A surface Ga atom (bonded to 4 O; 0.7 Å below the adsorbate-free surface's top heavy atom) beside reacted AsH3 (split into AsH2 (on Ga) and H (on O)) on bare (010)-oriented β-Ga₂O₃ surface (adsorbed at an areal density of 0.73/nm²) was studied in PBEsol ΔSCF on r²SCAN+rVV10 geometries (remark: its lab check passed, but had no case like this; the surface is metastable, as it has a lower form; other products may be lower), where its ΔBE(Ga 2p3/2) vs. the substrate peak equals 0.90 eV.